Calculated properties

crystal & symmetry & system & functional & remark & result \\
\hline
beta-Ga$_{2}$O$_{3}$ & - & beryllium–carbon defect pair (BeGa–CO), charge +3, Ga position with CN 6 and d(Ga–O) = 1.94–2.07 Å, plus O position with CN 4 and d(O–Ga) = 1.87–2.07 Å & r2SCAN & such values missed their lab check & ΔE$_{B}$(O 1s) relative to the perfect crystal (initial state, mean of 2 atoms 1.9 Å from the defect centre) 2.71 eV; ΔE$_{B}$(O 1s) relative to the perfect crystal (initial state, mean of 2 atoms 2.0 Å from the defect centre) 1.35 eV; initial-state shift in O 1s core-electron binding energy (ΔCEBE) from its perfect-crystal value, for a single atom 2.4 Å from the defect center 0.93 eV; initial-state shift in O 1s core-electron binding energy (ΔCEBE) from its perfect-crystal value, for a single atom 3.1 Å from the defect center 1.50 eV; initial-state shift in O 1s core-electron binding energy (ΔCEBE) from its perfect-crystal value, for a single atom 3.5 Å from the defect center 1.50 eV; initial-state shift in O 1s core-electron binding energy (ΔCEBE) from its perfect-crystal value, for a single atom 3.6 Å from the defect center 0.62 eV \\
ordered Hf$_{0.5}$Zr$_{0.5}$O$_{2}$ & Pc & lanthanum–scandium defect pair (LaZr–ScHf), polar orthorhombic phase, alternating Hf/Zr (001) layers, charge state 0 & r2SCAN & such values missed their lab check & initial-state shift in O 1s core-electron binding energy (ΔCEBE) from its perfect-crystal value, for a single atom 3.0 Å from the defect center -0.15 eV; initial-state shift in O 1s core-electron binding energy (ΔCEBE) from its perfect-crystal value, for a single atom 3.2 Å from the defect center -0.36 eV; initial-state O 1s core-level binding-energy shift relative to the perfect crystal (single atom 3.6 Å from the defect center, lower value of the 2 inequivalent sites at that distance) -0.29 eV; initial-state O 1s core-level shift (CLS, binding-energy scale) from pristine bulk for one atom in the shell 3.6 Å from the defect center, higher in value of the shell's 2 site classes 0.42 eV; initial-state shift in O 1s core-electron binding energy (ΔCEBE) from its perfect-crystal value, for a single atom 3.7 Å from the defect center 0.01 eV; initial-state shift in O 1s core-electron binding energy (ΔCEBE) from its perfect-crystal value, for a single atom 3.8 Å from the defect center -0.14 eV \\
cubic Y$_{2}$O$_{3}$ & - & hafnium–vacancy defect pair (HfY–VO), charge state -1, at the Y site coordinated by 6 O at 2.25–2.33 Å & r2SCAN & such values missed their lab check & initial-state shift in O 1s core-electron binding energy (ΔCEBE) from its perfect-crystal value, for a single atom 6.5 Å from the defect center -0.35 eV \\
baddeleyite-type HfO$_{2}$ & - & carbon–niobium defect pair (CO–NbHf), charge state -1, at the O site coordinated by 4 Hf at 2.14–2.25 Å & r2SCAN & such values missed their lab check & initial-state ΔE$_{B}$(O 1s) w.r.t. perfect crystal (avg. of 2 atoms at r = 2.3 Å from defect center, lower-valued of 2 site types at this r) -0.21 eV; initial-state O 1s core-level shift (CLS, binding-energy scale) from pristine bulk for one atom in the shell 2.3 Å from the defect center, higher in value of the shell's 2 site classes -0.03 eV; initial-state shift in O 1s core-electron binding energy (ΔCEBE) from its perfect-crystal value, for a single atom 2.6 Å from the defect center -0.01 eV; initial-state shift in O 1s core-electron binding energy (ΔCEBE) from its perfect-crystal value, for a single atom 2.8 Å from the defect center -0.13 eV; initial-state O 1s core-level binding-energy shift relative to the perfect crystal (single atom 3.2 Å from the defect center, lower value of the 2 inequivalent sites at that distance) -0.31 eV; initial-state O 1s core-level shift (CLS, binding-energy scale) from pristine bulk for one atom in the shell 3.2 Å from the defect center, higher in value of the shell's 2 site classes -0.20 eV \\
A-La$_{2}$O$_{3}$ & - & yttrium–oxygen defect pair (Y$_{La}$–O$_{i}$), charge state +2, at the O site coordinated by 4 La at 2.37–2.45 Å & r2SCAN & such values missed their lab check & ΔE$_{B}$(O 1s) relative to the perfect crystal (initial state, mean of 2 atoms 3.8 Å from the defect centre) 0.30 eV; ΔE$_{B}$(O 1s) relative to the perfect crystal (initial state, mean of 2 atoms 5.3 Å from the defect centre) 0.36 eV \\
MgO & Fm$\bar{3}$m & niobium on the magnesium site (NbMg), in the q = +3 charge state & r2SCAN & such values missed their lab check & ΔE$_{B}$(O 1s) relative to the perfect crystal (initial state, mean of 6 atoms 2.0 Å from the defect centre) 2.82 eV \\
ZrSiO$_{4}$ & I4$_{1}$/amd & fluorine–phosphorus defect pair (FO–PSi), in the q = 0 charge state & r2SCAN & such values missed their lab check & initial-state ΔE$_{B}$(O 1s) w.r.t. perfect crystal (avg. of 2 atoms at r = 3.8 Å from defect center, lower-valued of 2 site types at this r) -0.21 eV; initial-state O 1s core-level shift (CLS, binding-energy scale) from pristine bulk for one atom in the shell 3.8 Å from the defect center, higher in value of the shell's 2 site classes -0.02 eV; initial-state O 1s core-level binding-energy shift relative to the perfect crystal (single atom 5.3 Å from the defect center, lower value of the 2 inequivalent sites at that distance) -0.47 eV; initial-state O 1s core-level shift (CLS, binding-energy scale) from pristine bulk for one atom in the shell 5.3 Å from the defect center, higher in value of the shell's 2 site classes 0.18 eV \\
monoclinic ZrO$_{2}$ & P2$_{1}$/c & fluorine–silicon defect pair (FO–SiZr), charge state -1, at the O site coordinated by 4 Zr at 2.15–2.27 Å & r2SCAN & such values missed their lab check & initial-state shift in O 1s core-electron binding energy (ΔCEBE) from its perfect-crystal value, for a single atom 2.2 Å from the defect center 0.10 eV; initial-state O 1s core-level binding-energy shift relative to the perfect crystal (single atom 2.5 Å from the defect center, lower value of the 2 inequivalent sites at that distance) -0.67 eV; initial-state O 1s core-level shift (CLS, binding-energy scale) from pristine bulk for one atom in the shell 2.5 Å from the defect center, higher in value of the shell's 2 site classes -0.56 eV; initial-state shift in O 1s core-electron binding energy (ΔCEBE) from its perfect-crystal value, for a single atom 2.6 Å from the defect center -0.04 eV; initial-state shift in O 1s core-electron binding energy (ΔCEBE) from its perfect-crystal value, for a single atom 3.0 Å from the defect center 0.11 eV; initial-state O 1s core-level binding-energy shift relative to the perfect crystal (single atom 3.2 Å from the defect center, lower value of the 2 inequivalent sites at that distance) -0.71 eV \\
rhombohedral perovskite AlLaO$_{3}$ & - & oxygen divacancy (VO–VO), in the q = 0 charge state & r2SCAN & such values missed their lab check & initial-state shift in O 1s core-electron binding energy (ΔCEBE) from its perfect-crystal value, for a single atom 2.3 Å from the defect center 0.17 eV; initial-state shift in O 1s core-electron binding energy (ΔCEBE) from its perfect-crystal value, for a single atom 2.8 Å from the defect center 0.10 eV; ΔE$_{B}$(O 1s) relative to the perfect crystal (initial state, mean of 2 atoms 3.0 Å from the defect centre) 0.14 eV; initial-state shift in O 1s core-electron binding energy (ΔCEBE) from its perfect-crystal value, for a single atom 3.1 Å from the defect center 0.17 eV; initial-state shift in O 1s core-electron binding energy (ΔCEBE) from its perfect-crystal value, for a single atom 3.6 Å from the defect center 0.18 eV; initial-state shift in O 1s core-electron binding energy (ΔCEBE) from its perfect-crystal value, for a single atom 3.7 Å from the defect center 0.17 eV \\